Task: estimate the rev-vdW-DF2 result for 2H-tungsten disulfide (strained +2.25% in shear between [0001] and [11̄00]).
Answer: energy relative to the unstrained cell 0.498 meV/atom and shear stress 0.382 GPa

Q: What does PET-OMAD-S (machine-learned potential) give for HgCs₂ClBr₃ [#71] ((100)-plane biaxial strain: +1%, cell clamped out of plane)?
A: The energy relative to the unstrained cell is 0.898 meV/atom and the mean in-plane stress, positive in tension is 0.366 GPa.

Q: What does PET-OMat-S+D3(BJ) (machine-learned potential) give for AlCuCOCl₄ [#2] (+0.5% [100] uniaxial strain)?
A: The energy relative to the unstrained cell is 0.003 meV/atom and the uniaxial stress, positive in tension is -0.012 GPa.

Task: estimate the PET-OMat-S (machine-learned potential) result for SnHgAgCuSe₂Te₂ [#5] (biaxially strained by +1.6% in the (010) plane).
Answer: energy relative to the unstrained cell 1.936 meV/atom and mean in-plane stress, positive in tension 0.637 GPa

Task: estimate the r2SCAN result for YLa₃S₆ [#156] ((112̄0)-plane biaxial strain: -1.5%, cell clamped out of plane).
Answer: energy relative to the unstrained cell 5.015 meV/atom and mean in-plane stress, positive in tension -2.126 GPa

Task: estimate the PBEsol result for In₂ScLaO₆ [#148] (-0.8% [112̄0] uniaxial strain).
Answer: energy relative to the unstrained cell 0.514 meV/atom and uniaxial stress, positive in tension -1.371 GPa

Task: estimate the PBEsol result for alpha-Zr₂N₂S (-0.8% [0001] uniaxial strain).
Answer: energy relative to the unstrained cell 0.628 meV/atom and uniaxial stress, positive in tension -1.706 GPa

Task: estimate the optB88-vdW result for InAl₃Se₄ [#221] (+1.6% [110] uniaxial strain).
Answer: energy relative to the unstrained cell 0.983 meV/atom and uniaxial stress, positive in tension 0.728 GPa